* C10H24Cl2GeP2 (C2/c): r2SCAN with spin–orbit coupling hole-band spin splitting 0.00 meV, valence-band spin-splitting constant 0.00 eV Å, conduction-band spin splitting 0.00 meV, spin-splitting strength α in the conduction band 0.00 eV Å
* Na5TcO6 (#12): r2SCAN with spin–orbit coupling hole-band spin splitting 0.00 meV, valence-band spin-splitting constant 0.00 eV Å, conduction-band spin splitting 0.00 meV, spin-splitting strength α in the conduction band 0.00 eV Å
* KHS3 (P21): r2SCAN with spin–orbit coupling hole-band spin splitting 0.00 meV, conduction-band spin splitting 0.00 meV
* Y2O2(SeO4) (#142): r2SCAN with spin–orbit coupling hole-band spin splitting 0.00 meV, valence-band spin-splitting constant 0.00 eV Å, conduction-band spin splitting 0.00 meV, spin-splitting strength α in the conduction band 0.00 eV Å
* RbSi (#142): r2SCAN with spin–orbit coupling hole-band spin splitting 0.00 meV, valence-band spin-splitting constant 0.00 eV Å, conduction-band spin splitting 0.00 meV, spin-splitting strength α in the conduction band 0.00 eV Å
* La2Ti2O7 (#12): r2SCAN with spin–orbit coupling hole-band spin splitting 0.00 meV, valence-band spin-splitting constant 0.00 eV Å, conduction-band spin splitting 0.00 meV, spin-splitting strength α in the conduction band 0.00 eV Å
* PbIn2Br2Cl2 (C2/m): r2SCAN with spin–orbit coupling hole-band spin splitting 0.00 meV, valence-band spin-splitting constant 0.00 eV Å, conduction-band spin splitting 0.00 meV, spin-splitting strength α in the conduction band 0.00 eV Å
* BaLa2Sc2O7 (#136): r2SCAN with spin–orbit coupling hole-band spin splitting 0.00 meV, valence-band spin-splitting constant 0.00 eV Å, conduction-band spin splitting 0.00 meV, spin-splitting strength α in the conduction band 0.00 eV Å
* CaNiO3 (#194): r2SCAN with spin–orbit coupling hole-band spin splitting 0.00 meV, valence-band spin-splitting constant 0.00 eV Å, conduction-band spin splitting 0.00 meV, spin-splitting strength α in the conduction band 0.00 eV Å
* C9H14F5PSe (#2): r2SCAN with spin–orbit coupling hole-band spin splitting 0.00 meV, valence-band spin-splitting constant 0.00 eV Å, conduction-band spin splitting 0.00 meV, spin-splitting strength α in the conduction band 0.00 eV Å
* La2HgOsO8 (#12): r2SCAN with spin–orbit coupling hole-band spin splitting 0.00 meV, valence-band spin-splitting constant 0.00 eV Å, conduction-band spin splitting 0.00 meV, spin-splitting strength α in the conduction band 0.00 eV Å
* RbCaCl3 (I4/mcm): r2SCAN with spin–orbit coupling hole-band spin splitting 0.00 meV, valence-band spin-splitting constant 0.00 eV Å, conduction-band spin splitting 0.00 meV, spin-splitting strength α in the conduction band 0.00 eV Å
* CrSn3(PO4)6 (#146): r2SCAN with spin–orbit coupling hole-band spin splitting 7 meV, conduction-band spin splitting 7 meV
* Li3BiO(OH)4·2H2O (#2): r2SCAN with spin–orbit coupling hole-band spin splitting 0.00 meV, valence-band spin-splitting constant 0.00 eV Å, conduction-band spin splitting 0.00 meV, spin-splitting strength α in the conduction band 0.00 eV Å
* K2MgV2O7 (P42/mnm): r2SCAN with spin–orbit coupling hole-band spin splitting 0.00 meV, valence-band spin-splitting constant 0.00 eV Å, conduction-band spin splitting 0.00 meV, spin-splitting strength α in the conduction band 0.00 eV Å
* Rb2YAcS4 (P2/m): r2SCAN with spin–orbit coupling hole-band spin splitting 0.00 meV, valence-band spin-splitting constant 0.00 eV Å, conduction-band spin splitting 0.00 meV, spin-splitting strength α in the conduction band 0.00 eV Å
* RbTlHg2Se4 (#23): r2SCAN with spin–orbit coupling hole-band spin splitting 15 meV, conduction-band spin splitting 0.00 meV, spin-splitting strength α in the conduction band 0.16 eV Å
* MgZnSi2P4 (#82): r2SCAN with spin–orbit coupling hole-band spin splitting 0.00 meV, valence-band spin-splitting constant 0.06 eV Å, conduction-band spin splitting 0.00 meV
* Fr5IBr4 (#71): r2SCAN with spin–orbit coupling hole-band spin splitting 0.00 meV, valence-band spin-splitting constant 0.00 eV Å, conduction-band spin splitting 0.00 meV, spin-splitting strength α in the conduction band 0.00 eV Å
* Rb2UO2Cl4 (C2/m): r2SCAN with spin–orbit coupling hole-band spin splitting 0.00 meV, valence-band spin-splitting constant 0.00 eV Å, conduction-band spin splitting 0.00 meV, spin-splitting strength α in the conduction band 0.00 eV Å
* Sn2GeTe3 (#6): r2SCAN with spin–orbit coupling hole-band spin splitting 77 meV, valence-band spin-splitting constant 2.3 eV Å, conduction-band spin splitting 67 meV, spin-splitting strength α in the conduction band 1.8 eV Å
* YZn3As3 (Ama2): r2SCAN with spin–orbit coupling hole-band spin splitting 6 meV, valence-band spin-splitting constant 0.18 eV Å, conduction-band spin splitting 0.00 meV
* KTh2(PO4)3 (#15): r2SCAN with spin–orbit coupling hole-band spin splitting 0.00 meV, valence-band spin-splitting constant 0.00 eV Å, conduction-band spin splitting 0.00 meV, spin-splitting strength α in the conduction band 0.00 eV Å
* Bi3ZrNbO9 (#4): r2SCAN with spin–orbit coupling hole-band spin splitting 2 meV, conduction-band spin splitting 170 meV, spin-splitting strength α in the conduction band 0.89 eV Å